First-principles data

Formula, Space group, Case, expt., Theory, Remark, Electron affinity (EA) [eV]
w-aluminum nitride(11-20) surface, -, 4.7 Å film, AlN (P63mc): electron affinity = 1.9 eV, PBEsol, -, 3.41
SnGeSb4Te8, P2/m, "2D sheet, 1 layer", -, rev-vdW-DF2, -, 4.38
BiSb (bismuth antimonide), P2_1/m, "(010) surface, 11.2 Å film", -, rVV10, -, 4.52
Li4NH, I41/a, "(001) surface, 12.3 Å film", -, PBEsol, -, 1.40
wurtzite gallium(III) arsenide(10-10) surface, -, 13.8 Å film, GaAs (F-43m): electron affinity = 4.07 eV (300 K), PBE+D3(BJ), -, 4.04
ilmenite CdSnO3, R-3, "(0001) surface, 9.9 Å film", -, LDA, -, 5.00
AlBN2(11-20) surface, R3m, 5.7 Å film, -, PBE, -, 2.68
Li3Al2GaO6 (lithium aluminum gallium oxide), P31m, "(10-10) surface, 4.6 Å film", -, HSE06@PBE, -, 3.45
InI, Cmcm, "(010) surface, 18.7 Å film", -, PBE+SOC, -, 3.20
BN (boron nitride), -, 2D sheet, -, rVV10, -, 1.40
B2NP(11-20) surface, P3m1, 5.8 Å film, -, LDA, -, 4.69
GaIn3Te2Se2, Cm, "2D sheet, 2 layers", -, HSE06, doubtful, 4.19